Simulation summary

When TaNiAl2 in I-4m2 is calculated with WC, the DOS near E_F (about ±0.2 eV) is 0.756 states/eV per atom and the mean Fermi speed is 3.172 10⁵ m/s.

When a (110)-oriented surface of calcium metavanadate (CaV2O6) in No. 12 (6.9 Å thick film) is calculated with DFT-PBE, the CBM depth below vacuum is 4.55 eV.

When the (100) surface of MnP-type NiSi in Pnma (7.6 Å film) is calculated with DFT-PBEsol (remark: doubtful: the average over energy may be far from the value at the Fermi level itself, and can even change the other way), the DOS near E_F (about ±0.2 eV) is 0.565 states/eV per atom.

When a neutral Te vacancy (next to 1 Bi and 2 Sb) in a sheet of Bi2InSbTe6 (20-atom cell, from the pure elements) is calculated with PET-OMat-S (machine-learned potential), the formation energy E_f is 1.12 eV.